Simulation summary

EAM (force field) gives tetragonal Ti<sub>4</sub>PdCu (space group P4/mmm) (on the lattice of Zr4PdCu) an elastic modulus C<sub>11</sub> of 81.67 GPa, an elastic modulus C<sub>12</sub> of 62.23 GPa, an elastic modulus C<sub>13</sub> of 66.97 GPa, an elastic modulus C<sub>33</sub> of 57.68 GPa and an elastic modulus C<sub>44</sub> of 32.43 GPa. MACE-MPA-0 (machine-learned potential) gives tetragonal AgCu<sub>3</sub>In<sub>3</sub> (space group I4mm) an elastic modulus C<sub>11</sub> of 79.25 GPa, an elastic modulus C<sub>12</sub> of 68.93 GPa, an elastic modulus C<sub>13</sub> of 58.40 GPa, an elastic modulus C<sub>33</sub> of 71.43 GPa and an elastic modulus C<sub>44</sub> of -20.50 GPa. DFT-r2SCAN predicts that TiGe2 (space group I4/mmm) (remark: doubtful: the cell is unstable against strain in DFT) has an elastic modulus C<sub>11</sub> of 98.62 GPa, an elastic modulus C<sub>12</sub> of 146.7 GPa, an elastic modulus C<sub>13</sub> of 85.68 GPa, an elastic modulus C<sub>33</sub> of 212.4 GPa and an elastic modulus C<sub>44</sub> of 95.75 GPa. DFT (LDA) predicts that PbTe (space group P63/mmc) (started as wurtzite) has an elastic modulus C<sub>11</sub> of 49.07 GPa, an elastic modulus C<sub>12</sub> of 53.14 GPa, an elastic modulus C<sub>13</sub> of 6.71 GPa, an elastic modulus C<sub>33</sub> of 104.8 GPa, an elastic modulus C<sub>44</sub> of 8.86 GPa and an energy relative to the NiAs-type phase of 129.7 meV atom⁻¹. SevenNet-0 (machine-learned potential) gives FeIr3Ga2 (space group P4/mmm) an elastic modulus C<sub>11</sub> of 263.7 GPa, an elastic modulus C<sub>12</sub> of 265.5 GPa, an elastic modulus C<sub>13</sub> of 210.3 GPa, an elastic modulus C<sub>33</sub> of 295.4 GPa and an elastic modulus C<sub>44</sub> of 48.87 GPa. PET-OMAD-S+D3(BJ) (machine-learned potential) gives tetragonal ZnLuAlS<sub>4</sub> (space group I-4) an elastic modulus C<sub>11</sub> of 113.7 GPa, an elastic modulus C<sub>12</sub> of 31.11 GPa, an elastic modulus C<sub>13</sub> of 28.26 GPa, an elastic modulus C<sub>33</sub> of 33.10 GPa and an elastic modulus C<sub>44</sub> of 16.13 GPa. SevenNet-l3i5 (machine-learned potential) predicts that rhombohedral Pd<sub>4</sub>HgO<sub>8</sub> (space group R-3m) has an elastic modulus C<sub>11</sub> of 188.4 GPa, an elastic modulus C<sub>12</sub> of 62.80 GPa, an elastic modulus C<sub>13</sub> of 22.95 GPa, an elastic modulus C<sub>33</sub> of 58.68 GPa and an elastic modulus C<sub>44</sub> of -6.32 GPa. MACE-MPA-0 (machine-learned potential) gives hexagonal RbICl<sub>2</sub> (space group P6<sub>3</sub>/mmc) an elastic modulus C<sub>11</sub> of 13.09 GPa, an elastic modulus C<sub>12</sub> of 7.43 GPa, an elastic modulus C<sub>13</sub> of 8.03 GPa, an elastic modulus C<sub>33</sub> of 13.97 GPa and an elastic modulus C<sub>44</sub> of -1.15 GPa.